Simulation summary

Al$_2$O$_3$ on (0001) Al$_{0.25}$Ga$_{0.75}$N, N atom (bonded to 3 Ga at 1.97 to 2.02 Å and 1 Al at 2.04 Å; 2.6 Å from the defect's centre; 0.7 Å into the Al0.25Ga0.75N from the interface at the N face (000-1) of Al0.25Ga0.75N) at an O vacancy (charge +2; 1.1 Å into the amorphous Al2O3 from the interface at the N face (000-1) of Al0.25Ga0.75N) in a stack by r²SCAN ΔSCF on HSE06 geometries (remark: atoms' shifts narrowly missed their lab check; one small model of the interface; the glass has partly ordered; includes a wider rearrangement of the stack; not converged with the cell's size) → N 1s core-level shift relative to the mean binding energy inside defect-free Al$_{0.25}$Ga$_{0.75}$N 0.53 eV
bare Ru(0001) slab, RuO4 adsorbed on a full inhibitor layer of (dimethylamino)trimethylsilane (bound by SiMe3(NMe2) → SiC5H14N* + ½ H2; 1.9 per nm²), less one molecule per cell,, 1.57 nm² cell by r²SCAN+rVV10 (remark: not checked against measurements) → energy change on adsorption of the intact molecule (negative if bound) -4.32 eV
heavily doped InGaZnO$_4$ (R3m) in which 3.1×10²¹ tin atoms per cm³ replace 25% of the gallium atoms, crystal with Ga and Zn in separate layers, periodic array of neutral dopants, at the undoped r2SCAN lattice, no spin-orbit coupling by DFT-r2SCAN (remark: the same calculation in HSE06 missed its lab check) → optical effective mass along the c axis (undoped host, rigid bands, same electron concentration) 1.01 mₑ, in-plane (⊥ c) electron optical mass for the rigid-band host at equal carrier concentration 0.561 mₑ
a-HfO$_2$ with a surface OH coverage of 6.7 per nm², reaction SiH4 → SiH3* + H*, 1.19 nm² cell, gas at 10 Pa by transition-state theory on r²SCAN+rVV10 (remark: this method missed its lab check on sticking probabilities; a higher saddle may lie on the way; one patch of a glass that a learned potential made; other bonds change too; the product can fall back, so it assumes a further step that takes 1 s; the saddle covers only part of the step; with estimated vibrations) → log10(net TOF / s⁻¹) at 150 °C, without competing reactions -15.9, log10(net TOF / s⁻¹) at 250 °C, without competing reactions -15.3, log10(net TOF / s⁻¹) at 350 °C, without competing reactions -14.9, log10(net TOF / s⁻¹) at 450 °C, without competing reactions -14.6
α-Al$_2$O$_3$ [R$\bar{3}$c], zirconium-on-aluminum substitution by DFT-HSE06 (remark: this method missed its lab check on levels) → free-to-bound emission linewidth at 300 K (hole capture in charge state 0) 0.78 eV
amorphous InGaZnO$_4$ quenched at 3 K/ps, O atom (neighbours Ga at 1.89 Å (which has 4 O), In at 2.09 Å (6 O), Zn at 2.18 Å (3 O), In at 2.18 Å (6 O); 2.99 Å from the defect) at interstitial H (charge -1; as H on metal; nearest metals Zn at 1.5 Å, Ga at 2.5 Å, Ga at 2.7 Å, In at 2.9 Å and Ga at 3.0 Å) by HSE06 ΔSCF on r²SCAN geometries (remark: not checked against measurements; a learned potential made the glass; usually not the lowest form at this charge; includes a lasting rearrangement of the glass; without the cell's charged background, about 0.2 eV higher per unit of positive charge) → O 1s binding energy relative to the average for oxygen in the defect-free film 0.47 eV
reaction of the HF$_2$⁻ anion with SiF$_3$–OSi(OH)$_2$F (model compound for SiO$_2$) that cleaves the Si–O linkage in water, 3 further explicit waters, etchant at 1 mol/L, associative path by PBE0-D3(BJ)/SMD//B3LYP-D4 (remark: this method missed its lab check) → Gibbs energy change ΔG for forming the prereaction complex from the separated reactants at 25 °C -4.2 kJ/mol, Gibbs free energy of the first transition state (Si-F bond formation and H transfer) relative to the separated reactants at 25 °C 6.3 kJ/mol, free energy of intermediate 1 (adduct) at 25 °C with respect to the separated reactants -36.6 kJ/mol, G$_{rel}$ of the second TS (H transfer and Si–F bond formation, 25 °C, zero at the isolated reactants) -7.3 kJ/mol, free energy of intermediate 2 (an adduct) with respect to the isolated reactants at 25 °C -33.9 kJ/mol, Gibbs free energy of the third intermediate (adduct) relative to the separated reactants at 25 °C -40.3 kJ/mol
a-Ga-Zn-O (Ga:Zn = 2:1) containing an F_i defect, at a site where it rests at charge -1 as a fluoride ion, with F bonded to Ga at 1.83 Å, Zn at 2.28 Å, Fermi level at the conduction band minimum, against ½F2 by HSE06 (relaxed in HSE06) (remark: a learned potential made the glass; not checked against measurements; one site in one model) → E$_f$ (q = -1) -3.80 eV